## Si: silicon with 1 In and 2 Si added, in charge state +2, structure 5bba5c
PBEsol results
relative energy (starting structure = 0): -1.38 eV